DFT results

wurtzite AlN (space group P63mc), Li on Al's site next to S on N's site, charge 0, spin 1/2, about Cs symmetry, nucleus: N with 4 Al at 1.89 to 1.90 Å, 2.87 Å from the atom with the most spin, mean of 2 alike; r2SCAN on HSE06 geometries; ¹⁴N nuclear quadrupole coupling constant: 0.27 MHz; local spin population from Voronoi analysis: 0.054 electrons